Calculated properties

PET-MAD-S 1.6 (machine-learned potential) run on ZrTi2Ir2RhIn3 [Amm2] finished: bulk modulus K = 142 GPa
PET-MAD-S 1.6+D3(BJ) (machine-learned potential) run on Ag4Cl5Na [I4/mmm, tetragonal] finished: bulk modulus K = 45 GPa
MACE-MPA-0+D3(BJ) (machine-learned potential) run on Ag2CdP2S6 [C2/c, monoclinic] finished: bulk modulus K = 43 GPa
rVV10 run on ClI2InPb [Cmcm, orthorhombic] finished: bulk modulus K = 23 GPa